Computed values

Compound, Method, Remark, Hopping barrier along the easiest diffusion direction [eV]
isolated Mo adatom on Cu(111) under 3% biaxial tensile strain, RPBE, not checked against measurements, 0.018
silver adatom on ruthenium (0001), RPBE, the same calculation in r2SCAN+rVV10 missed its lab check on barriers, 0.055